DFT results

formula; symmetry; case; method; calculated band gap [eV]
YMgAl4; F-43m; on the lattice of CaMgAl4; HSE12s; 0.00